Formula & Symmetry & Theory & Result \\
\hline
TaCu3Zn2 & P4/mmm & DFT-r2SCAN & unscreened free-carrier plasma energy ħω_p 6.61 eV; minimum unscreened plasma energy over polarizations 4.75 eV; lowest volume plasmon energy E$_p$ 14.69 eV; LSPR quality factor −ε′/ε″ (λ = 633 nm) 1.7; solar absorptance at zero transmittance 28 %; VLT (10 nm film) 54 % \\
Ca2Ni2GeSi & P4mm & DFT-r2SCAN & unscreened free-carrier plasma energy ħω_p 4.27 eV; minimum unscreened plasma energy over polarizations 2.78 eV; lowest volume plasmon energy E$_p$ 13.95 eV; solar absorptance at zero transmittance 46 %; VLT (10 nm film) 35 %; hyperbolic window width 0.00 eV \\